When a Zn atom (bonded to 4 O at 1.95 to 2.05 Å) in amorphous GaZnO_x (Ga/Zn = 1/2) (defect-free quenched configuration #4) is calculated with HSE06 on r2SCAN geometries (remark: such values missed their lab check; a learned potential made the glass), the electric quadrupole interaction constant C_Q(⁶⁷Zn) is 25.3 MHz.

We ran HSE06 on r2SCAN geometries on a Zn atom (bonded to 4 O at 1.93 to 2.15 Å) in amorphous GaZnO_x (Ga/Zn = 1/5) (defect-free quenched configuration #5) (remark: such values missed their lab check; a learned potential made the glass) and found that its electric quadrupole interaction constant C_Q(⁶⁷Zn) is 25.2 MHz.

When a Zn atom (bonded to 4 O; 3.60 Å from the defect) at an O vacancy (charge 0; the missing O was bonded to 4 Zn; nearest metals Zn at 1.2 Å, Zn at 1.5 Å, Zn at 2.6 Å, Zn at 3.0 Å and Zn at 3.0 Å) in amorphous In-Zn oxide (In:Zn = 1:3) is calculated with DFT (r2SCAN) (remark: such values missed their lab check; a learned potential made the glass; it may ionize in a larger cell; includes a lasting rearrangement of the glass), the electric quadrupole interaction constant C_Q(⁶⁷Zn) is 16.5 MHz and the EFG asymmetry parameter η is 0.86.

When a Zn atom (bonded to 4 O at 1.93 to 2.07 Å) in amorphous GaZnO_x (Ga/Zn = 1/1) (defect-free quenched configuration #8) is calculated with HSE06 on r2SCAN geometries (remark: such values missed their lab check; a learned potential made the glass), the electric quadrupole interaction constant C_Q(⁶⁷Zn) is 15.6 MHz.

When a Zn atom (bonded to 5 O at 1.95 to 2.10 Å) in a-In–Ga–Zn–O with cation ratio In:Ga:Zn = 1:4:1 (defect-free quenched configuration #7) is calculated with DFT (r2SCAN) (remark: such values missed their lab check; a learned potential made the glass), the electric quadrupole interaction constant C_Q(⁶⁷Zn) is 14.9 MHz and the EFG asymmetry parameter η is 0.54.

We ran DFT (r2SCAN) on a Zn atom (bonded to 4 O; 3.51 Å from the defect) at interstitial H (charge -1; as a hydroxyl; nearest metals Zn at 2.5 Å, In at 2.6 Å, Zn at 2.9 Å, In at 2.9 Å and Zn at 3.4 Å) in a-In–Ga–Zn–O with cation ratio In:Ga:Zn = 1:1:4 (remark: such values missed their lab check; a learned potential made the glass; metals trap two of the electrons, and in HSE06 such forms are almost never as stable as charge +1; includes a lasting rearrangement of the glass) and found that its electric quadrupole interaction constant C_Q(⁶⁷Zn) is 45.8 MHz and its EFG asymmetry parameter η is 0.31.

When a Zn atom (bonded to 4 O and 1 H; to 5 O without the defect; 2.14 Å from the defect) at an O vacancy holding one H (charge +1; as H on metal; the missing O was bonded to 2 In and 2 Zn; nearest metals Zn at 2.2 Å, Zn at 2.3 Å, In at 2.3 Å, In at 2.6 Å and In at 3.0 Å) in amorphous In-Zn oxide (In:Zn = 2:1) is calculated with DFT (r2SCAN) (remark: such values missed their lab check; a learned potential made the glass), the electric quadrupole interaction constant C_Q(⁶⁷Zn) is 18.4 MHz and the EFG asymmetry parameter η is 0.58.

We ran LAK on r2SCAN geometries on a Zn atom (bonded to 4 O; 3.24 Å from the defect) at an O vacancy holding one H (charge +1; as H on metal; the missing O was bonded to 2 In and 2 Zn; nearest metals Zn at 2.0 Å, Zn at 2.0 Å, In at 2.2 Å, In at 2.9 Å and Zn at 3.2 Å) in amorphous InZnO_x (In/Zn = 1/5) (remark: such values missed their lab check; a learned potential made the glass) and found that its electric quadrupole interaction constant C_Q(⁶⁷Zn) is 19.0 MHz.

When a Zn atom (neighbours O at 1.86 and 1.86 Å; H at 1.58 Å; nearest metal Zn at 2.99 Å; 1.58 Å from the defect) at an O vacancy holding one H (charge +1; as H on metal; the missing O was bonded to 1 Ga and 3 Zn; nearest metals Zn at 1.7 Å, Zn at 2.1 Å, Ga at 2.7 Å, Zn at 2.7 Å and Ga at 3.5 Å) in a-In–Ga–Zn–O with cation ratio In:Ga:Zn = 1:3:6 is calculated with LAK on r2SCAN geometries (remark: such values missed their lab check; a learned potential made the glass), the electric quadrupole interaction constant C_Q(⁶⁷Zn) is 58.9 MHz and the EFG asymmetry parameter η is 0.13.

We ran HSE06 on r2SCAN geometries on a Zn atom (bonded to 4 O; 3.72 Å from the defect) at an O vacancy holding two H (charge +2; as one H on metal and a hydroxyl; the missing O was bonded to 3 In and 1 Zn; nearest metals Zn at 1.8 Å, In at 2.2 Å, In at 2.3 Å, In at 2.8 Å and In at 3.0 Å) in amorphous InZnO_x (In/Zn = 1/1) (remark: such values missed their lab check; a learned potential made the glass) and found that its electric quadrupole interaction constant C_Q(⁶⁷Zn) is -27.0 MHz.

When a Zn atom (bonded to 4 O; 2.74 Å from the defect) at an O vacancy holding one H (charge +1; as H on metal; the missing O was bonded to 1 In and 3 Zn; nearest metals Zn at 1.7 Å, In at 1.9 Å, Zn at 2.2 Å, Zn at 2.7 Å and In at 3.3 Å) in amorphous InZnO_x (In/Zn = 1/2) is calculated with HSE06 on r2SCAN geometries (remark: such values missed their lab check; a learned potential made the glass), the electric quadrupole interaction constant C_Q(⁶⁷Zn) is 26.0 MHz.

We ran HSE06 on r2SCAN geometries on a Zn atom (bonded to 3 O; 3.98 Å from the defect) at an O vacancy holding one H (charge +1; as H on metal; the missing O was bonded to 2 Ga and 1 Zn; nearest metals Ga at 1.9 Å, Zn at 2.0 Å, Ga at 2.5 Å, Ga at 2.5 Å and Zn at 3.5 Å) in amorphous GaZnO_x (Ga/Zn = 2/1) (remark: such values missed their lab check; a learned potential made the glass; includes a lasting rearrangement of the glass) and found that its electric quadrupole interaction constant C_Q(⁶⁷Zn) is 53.6 MHz.

When a Zn atom (bonded to 4 O; to 5 O without the defect; 2.04 Å from the defect) at an O vacancy (charge 0; the missing O was bonded to 1 In and 3 Zn; nearest metals In at 1.4 Å, Zn at 1.9 Å, Zn at 2.0 Å, Zn at 2.2 Å and Zn at 3.2 Å) in a-In–Ga–Zn–O with cation ratio In:Ga:Zn = 2:1:3 is calculated with LAK on r2SCAN geometries (remark: such values missed their lab check; a learned potential made the glass), the electric quadrupole interaction constant C_Q(⁶⁷Zn) is 22.4 MHz.

When a Zn atom (bonded to 4 O; 3.63 Å from the defect) at an O vacancy (charge +2; the missing O was bonded to 1 In, 1 Ga and 1 Zn; nearest metals Ga at 1.9 Å, Zn at 2.0 Å, In at 2.6 Å, Ga at 3.3 Å and Ga at 3.3 Å) in a-In–Ga–Zn–O with cation ratio In:Ga:Zn = 2:1:2 is calculated with DFT (r2SCAN) (remark: such values missed their lab check; a learned potential made the glass; includes a lasting rearrangement of the glass), the electric quadrupole interaction constant C_Q(⁶⁷Zn) is 24.8 MHz and the EFG asymmetry parameter η is 0.78.

When a Zn atom (bonded to 3 O; to 4 O without the defect; 1.71 Å from the defect) at an O vacancy holding one H (charge -1; as H on metal; the missing O was bonded to 1 In, 2 Ga and 1 Zn; nearest metals Ga at 1.5 Å, Zn at 1.7 Å, In at 2.4 Å, Ga at 2.5 Å and Ga at 2.9 Å) in amorphous InGaZnO4 is calculated with HSE06 on r2SCAN geometries (remark: such values missed their lab check; a learned potential made the glass; it may ionize in a larger cell; metals trap two of the electrons, and in HSE06 such forms are almost never as stable as charge +1), the electric quadrupole interaction constant C_Q(⁶⁷Zn) is 20.7 MHz.

We ran DFT (r2SCAN) on a Zn atom (bonded to 4 O; to 5 O without the defect; 3.13 Å from the defect) at an O vacancy (charge 0; the missing O was bonded to 4 In; nearest metals In at 1.9 Å, In at 2.3 Å, In at 2.5 Å, In at 2.7 Å and Zn at 3.1 Å) in amorphous In-Zn oxide (In:Zn = 5:1) (remark: such values missed their lab check; a learned potential made the glass; it may ionize in a larger cell) and found that its electric quadrupole interaction constant C_Q(⁶⁷Zn) is 45.2 MHz and its EFG asymmetry parameter η is 0.48.

We ran DFT (r2SCAN) on a Zn atom (bonded to 5 O; to 6 O without the defect; 2.73 Å from the defect) at interstitial H (charge +1; as a hydroxyl; nearest metals Ga at 2.4 Å, Ga at 2.4 Å, Zn at 2.6 Å, Zn at 2.7 Å and In at 2.8 Å) in a-In–Ga–Zn–O with cation ratio In:Ga:Zn = 1:2:1 (remark: such values missed their lab check; a learned potential made the glass) and found that its electric quadrupole interaction constant C_Q(⁶⁷Zn) is -19.4 MHz and its EFG asymmetry parameter η is 0.24.

When a Zn atom (bonded to 4 O; 2.98 Å from the defect) at interstitial H (charge +1; as a hydroxyl; nearest metals In at 2.7 Å, Zn at 2.9 Å, In at 3.0 Å, Zn at 3.0 Å and In at 3.0 Å) in a-In–Ga–Zn–O with cation ratio In:Ga:Zn = 2:2:1 is calculated with LAK on r2SCAN geometries (remark: such values missed their lab check; a learned potential made the glass; includes a lasting rearrangement of the glass; the sign means little, as η is near 1), the electric quadrupole interaction constant C_Q(⁶⁷Zn) is 24.0 MHz.

When a Zn atom (bonded to 4 O; 3.99 Å from the defect) (the higher in coupling of 2 such) at interstitial H (charge -1; as H on metal; nearest metals Ga at 1.6 Å, In at 2.2 Å, Zn at 2.6 Å, Zn at 2.7 Å and Ga at 3.6 Å) in amorphous In-Ga-Zn oxide (In:Ga:Zn = 1:1:2) is calculated with DFT (r2SCAN) (remark: such values missed their lab check; a learned potential made the glass; usually not the lowest form at this charge; includes a lasting rearrangement of the glass; the sign means little, as η is near 1), the electric quadrupole interaction constant C_Q(⁶⁷Zn) is -15.5 MHz and the EFG asymmetry parameter η is 0.91.

We ran HSE06 on r2SCAN geometries on a Zn atom (bonded to 4 O; 3.51 Å from the defect) at interstitial H (charge -1; as H on metal; nearest metals Zn at 1.7 Å, Zn at 1.9 Å, In at 2.3 Å, Zn at 2.5 Å and Zn at 3.1 Å) in a-In–Ga–Zn–O with cation ratio In:Ga:Zn = 5:1:6 (remark: such values missed their lab check; a learned potential made the glass; usually not the lowest form at this charge; includes a lasting rearrangement of the glass) and found that its electric quadrupole interaction constant C_Q(⁶⁷Zn) is 21.1 MHz.